When NaBa4TlBi4 (I222) is calculated with r2SCAN+rVV10, the net magnetic moment is 0.00 μB per atom.